DFT results

| Crystal | Space group | Functional | Average volume per atom [Å^3/atom] |
|---|---|---|---|
| triclinic C17H16N4O2 | P-1, No. 2 | r2SCAN+rVV10 | 9.2 |
| cubic Al12 La4 Pd1 | Im-3m, No. 229 | r²SCAN | 21.0 |
| orthorhombic Ag2 Mn1 S4 Sb1 | Pmn2_1, No. 31 | r²SCAN | 23.8 |
| monoclinic Br6 K5 Tl1 | C2/m, No. 12 | r2SCAN+rVV10 | 35.2 |
| monoclinic Co1 I6 Ti1 | C2/m, No. 12 | r2SCAN+U+rVV10 | 35.6 |
| rhombohedral Hg1 I2 Mg1 | R-3m, No. 166 | r2SCAN+rVV10 | 40.1 |
| Na2UI6 | R-3 | r2SCAN+rVV10 | 39.6 |
| monoclinic Dy1 I3 | C2/m, No. 12 | r2SCAN+rVV10 | 42.3 |
| Sr2LuOsO6 | P21/c | r²SCAN | 13.4 |
| tetragonal Cu1 La1 Pd1 Sb2 | P4/nmm, No. 129 | r²SCAN | 22.4 |
| KSbCl6 | C2/c | r2SCAN+rVV10 | 28.6 |
| Ti2TaTe6 | C2/m | r2SCAN+rVV10 | 27.4 |